compound; case; method; remark; site-averaged calcium effective coordination number; average length of the bonds formed by calcium [Å]; average q_Bader(Ca) [e]; distance between the two closest Ca atoms [Å]; min. V_O–Ca spacing [Å]; average change in the vectors between bonded atoms far from any dopant [Å]
unsupported (0001) slab of corundum-type α-Al2O3 (space group R-3c) containing 7 cation layers; Miller indices for a 4.8 × 4.8 × 13.0 Å cell, 2×2 supercell, unpassivated, 2 Ca_Al + 1 V_O per 78 Å² cell, dopants in the subsurface cation layer; r2SCAN+rVV10; not checked against measurements; 4.4; 2.274; 1.60; 4.54; 1.30; 0.01